DFT results

InSbGeTe4, sheet; DFT-r2SCAN; calculated widest band gap in the vicinity of the Fermi level 0.555 eV; calculated HOMO-LUMO gap 0.555 eV
Cs3AuGe4(100) surface in Pmmn, orthorhombic, film 10.7 angstroms in thickness; HISS; calculated bandgap energy 0.63 eV